Simulation summary

formula; symmetry; case; theory; result
Ga4Al3As6Bi; I-4m2, #119; -; DFT-r2SCAN; computed electronic band gap 0.62 eV
Ta6CAsN4; Pm; +3% uniaxial strain along [100], other dimensions held; DFT-PBE; "electronic density of states near the Fermi level (within about 0.4 eV) 0.218 states/eV per atom; strain-induced change in total energy 12.68 meV per atom; σ (uniaxial, tension positive) 10.23 GPa"